Computed values

CsSnClIBr (space group P4/mmm) (1 + 1 superlattice) was studied in r2SCAN, where its ΔEf equals -1.40 eV per atom.
Within PBEsol, YTaSiGe (space group Pmc21) (1 + 1 superlattice) is found to have a ΔEf of -0.55 eV per atom.